{"compound": "Mg1 Se2 Zn1", "space_group": "#115", "system": "point defect Ba_Zn, an ordered alloy", "method": "DD-RSH-CAM", "dNN(Ba–Se) at q = +2 [Å]": 2.97, "off-centre displacement of the Ba atom at charge +2 [Å]": 1.53, "dNN(Ba–Se) at q = 0 [Å]": 3.01, "off-centre displacement of the Ba atom at charge 0 [Å]": 0.02}